{"formula": "reaction Ru(tmm)(CO)3* → Ru(tmm)(CO)2* + CO* on Al-terminated RuAl(100) precovered with 3.1 CH3CH(CH2)CH3 per nm²", "case": "1.61 nm² cell, tmm: trimethylenemethane", "xc": "rev-vdW-DF2", "transition-state Ru–C bond length for the bond being broken [Å]": 2.72, "magnitude of the imaginary vibrational wavenumber at the saddle point, slab kept rigid [cm-1]": 75, "net adsorbate charge at the transition state from Bader analysis [e]": -2.79, "zero-point vibrational energy correction to the forward reaction barrier [eV]": 0.00}